Computed values

HSE06 run on Sr2NiO3Cl in P4/nmm, (100) slab, 5.7 Å slab (remark: doubtful) finished: workfunction = 4.88 eV
HSE06 run on Ta3Mo intermetallic in Imma finished: calculated VBM–CBM gap = 0.00 eV
PBEsol run on Sr2Cu4Ga3Sn intermetallic in P-4m2 finished: formation energy = -0.31 eV atom⁻¹
HSE06 run on Ir4PtAl5 in P4/mmm, (110) surface, 8.3 Å film finished: calculated VBM–CBM gap = 0.00 eV